DFT results

monoclinic ZrMoO₅ [C2/c]
functional: GW (G₀W₀@r2SCAN)
calculated band gap E_g: 4.51 eV

monoclinic SrNi₂F₈ [C2]
functional: HSE06
calculated band gap E_g: 2.86 eV

Ba4TbSbO8 [Cmmm]
functional: HSE06
remark: 4f levels left out
calculated band gap E_g: 4.62 eV

orthorhombic Mg₁₄CdZnO₁₆ [Pmmm]
functional: HSE06
calculated band gap E_g: 4.10 eV

monoclinic CrP₄ [C2/c]
functional: HSE06
calculated band gap E_g: 0.00 eV

tetragonal La₂CoCu₃As₄ [P4̄m2]
functional: HSE06
calculated band gap E_g: 0.00 eV

tetragonal Cs₂TlZrOF₅ [I4mm]
functional: HSE06
calculated band gap E_g: 5.34 eV

Sr3UZr2N6 [C2/m]
functional: HSE06
calculated band gap E_g: 0.00 eV